* Br3CaIn, (010)-cut slab, thickness ≈ 14 Å, Li substituted for the outermost In: HSE06 hybrid DFT E_vac − E_VBM 6.45 eV
* rhombohedral HgS2SeZn2 [R3m, rhombohedral], (11-20) slab, d_slab = 7.9 Å: DFT (PBEsol) E_vac − E_VBM 5.71 eV
* monoclinic SeSr6Te5 [C2/m, monoclinic], (010) slab, d_slab = 20.8 Å: EV93 E_vac − E_VBM 3.99 eV
* ScBiSe3 [P21/m], (100) surface, 13.0 Å film: DFT-LDA E_vac − E_VBM 6.20 eV
* InGa3N2As2 [R3m], (11-20) surface, 7.2 Å film: DFT-LDA E_vac − E_VBM 5.05 eV
* orthorhombic ordered Rb0.5Na2.5As [Immm, orthorhombic], (010) slab, d_slab = 8.9 Å: TASK E_vac − E_VBM 2.17 eV
* 2H-tin(IV) sulfide, atomically thin sheet, 3-layer slab: PBEsol+D3 E_vac − E_VBM 6.39 eV [measured: SnS2 (P-3m1): ionisation energy 6.44 eV (single crystal, 300 K, slight surface contamination, possible band bending, XPS)]
* orthorhombic Lu2Te3 (lutetium sesquitelluride) [Fddd, orthorhombic], (001) slab, d_slab = 18.9 Å: HISS+SOC E_vac − E_VBM 5.24 eV